DFT results

compound; space group; theory; electronic DOS in a window of about ±0.2 eV centered on the Fermi energy [states/eV per atom]; spin polarization near the Fermi level [%]; maximum local spin moment [μB]
BaAg₂MnS₄; I222; r²SCAN; 0.410; 74.13; 3.524